Calculated properties

Compound	Symmetry	System	Functional	Remark	Result
clean Ge(100)-p(2×2) surface with asymmetric dimers	-	F atom (in F4W; bonded to W; F-W 1.84 Å; one of 2 alike) of the adsorbed product of the step WF5* → WF4* + F* (earlier: WF6 dissociates at its bond to F), coverage 0.78 per nm²	r2SCAN ΔSCF on r2SCAN+rVV10 geometries	not checked against measurements; the product may have lower forms; less sure, as electrons probably drifted into a level that the hole pulls down	core-level F 1s binding-energy shift (relative to F bonded to W in gaseous WF6) -3.88 eV; final-state (screening) part of the F 1s shift (relative to F bonded to W in gaseous WF6) -2.42 eV
P_Si substitutional defect at the coincidence-site interface of B20-type CoSi(001) and N-terminated TiN(111)	-	substituting on the most open Si site, one solute atom per 1.15 nm², matched at 6:15 surface cells, rotated by 0°, TiN strained by 1.5% and -2.4%	r²SCAN	not checked against measurements; an idealized interface, with no sites tried inside the TiN; r2SCAN probably overstates its magnetism; may not be fully relaxed; the host has moments that may be an artifact; the interface was relaxed in a higher electronic state	segregation energy from a substitutional site in bulk CoSi (negative if bound) -0.23 eV
amorphous GeO2 with one added Mo atom	-	charge 0, mean over cells' lowest sites	r2SCAN+rVV10 on r2SCAN geometries	not checked against measurements; a learned potential made the glass	solution energy (against bulk Mo) 0.18 eV
Al(CH3)2Cl* → Al(CH3)Cl* + CH3* on Al/Al3Ti(110) (Al-terminated substrate, 17.1 added Al/nm²)	-	1.4 nm² cell	harmonic transition-state theory on RPBE//rev-vdW-DF2	the barrier may be too high, as the path starts above the reactants' lowest state; may be too fast, as any rise to the separated fragments isn't counted	log10 of the forward rate constant in s⁻¹ (200 °C) 8.0; log10 of the forward rate constant in s⁻¹ (300 °C) 8.7; log10 of the forward rate constant in s⁻¹ (400 °C) 9.2; log10 of the reaction probability per collision from the gas (300 °C) -7.0
a single Mn adatom at an A step (with a square microfacet) of Rh(111)	-	-	transition-state theory on r2SCAN+rVV10 with PBEsol's prefactor	this method missed its lab check on barriers; the slab's magnetism may be an artefact; the prefactor is assumed, and may be tenfold off	rate per path of descending the step by exchange (25 °C) 3.0 s⁻¹; rate per path of descending the step by exchange (100 °C) 730 s⁻¹; rate per path of descending the step by exchange (250 °C) 380000 s⁻¹; rate per path of descending the step by exchange (400 °C) 1.2e+07 s⁻¹
HfSiO4	I41/amd	B on Si's site next to Si on Hf's site, charge 0, spin 1/2, about C1 symmetry, nucleus: Hf with 8 O at 2.00 to 2.49 Å, 2.49 Å from the atom with the most spin	r2SCAN on HSE06 geometries	a lower, rearranged state exists	net spin on the atom (in its Voronoi cell) -0.010 electrons
tetragonal rutile SnO2	-	Fe_Sn defect, charge -1, 5 unpaired electrons, no free-carrier scattering, 1e20 defects/cm³	HSE06 (partly with r2SCAN force constants) + T-matrix and Boltzmann transport	the same calculation in r2SCAN missed its lab check on dopants that give free carriers; leaves out scattering by the defect's spin or reorientation	mean phonon-defect scattering rate from the mass change alone (1.5 THz) 0.21 ns⁻¹; mean phonon-defect scattering rate from the mass change alone (2 THz) 0.71 ns⁻¹; mean phonon-defect scattering rate from the mass change alone (3 THz) 4.4 ns⁻¹; mean phonon-defect scattering rate from the mass change alone (4 THz) 21 ns⁻¹; mean phonon-defect scattering rate from the mass change alone (6 THz) 42 ns⁻¹; mean phonon-defect scattering rate from the mass change alone (8 THz) 31 ns⁻¹
SiO2 on silicon(001) strained 1.5% in biaxial tension	-	Si vacancy (charge -1; spin moment 1 μB; 2.1 Å into the Si from the interface; nearest its centre are Si at 0.8 Å, Si at 2.1 Å and O at 2.2 Å) in a stack	PBEsol on HSE06 geometries	atoms' shifts narrowly missed their lab check; one small model of the interface; atoms move off their sites	initial-state Si 2p binding-energy shift caused by the defect (one atom 4.0 Å from the defect's centre) -0.46 eV; initial-state Si 2p binding-energy shift caused by the defect (one atom 4.1 Å from the defect's centre) -0.41 eV; initial-state Si 2p binding-energy shift caused by the defect (one atom 4.2 Å from the defect's centre, the lower in value of 2 sorts there) -0.41 eV; initial-state Si 2p binding-energy shift caused by the defect (one atom 4.2 Å from the defect's centre, the higher in value of 2 sorts there) -0.26 eV
4H-SiC	-	nearest-neighbor B_C–v_Si pair, on the hexagonal site of C and the hexagonal site of Si, net spin 0 μB at charge +1 and 1 μB at charge 0	r²SCAN	one charge is never the lowest (negative U); the same atoms are lower as another defect; the spin is unsure; it has rearranged away from the named sites; such values missed their lab check	relaxation energy (charge +1, from the geometry of charge 0) 0.53 eV; Huang Rhys factor (charge +1, from the geometry of charge 0) 12; effective phonon energy (charge +1, along the +1/0 configuration coordinate) 38 meV; relaxation energy (charge 0, from the geometry of charge +1) 0.51 eV; Huang Rhys factor (charge 0, from the geometry of charge +1) 11; effective phonon energy (charge 0, along the +1/0 configuration coordinate) 40 meV
HfZrO4	Pc	Ge_Hf defect, net spin 0 μB at charge 0 and 1 μB at charge -1	r2SCAN + one-dimensional multiphonon theory with HSE06 coupling	one charge is never the lowest (negative U); one vibration describes it poorly; the host also self-traps holes; other routes probably dominate; such values missed their lab check badly, and real capture can be far faster	direct multiphonon capture cross-section at 300 K (hole capture at charge -1) 1.3e-22 cm²
gaseous GeH3Me	-	name: methylgermane	binary-encounter-Bethe (BEB) theory on G0W0 levels//ωB97X-D3(BJ)	not checked against measurements	electron energy at the peak of the ionization cross section 64 eV
ferroelectric orthorhombic HfO2	-	N_O defect, on the O site with 4 Hf neighbours at a mean 2.18 Å, net spin 0 μB at charge +7 and 1 μB at charge +6	r²SCAN	it has rearranged away from the named sites; one charge is never the lowest (negative U); an unsure charge correction; a lower structure may be missing; this method missed its lab check	transition level above valence band (+7/+6) 0.40 eV; transition level below conduction band (+7/+6) 4.54 eV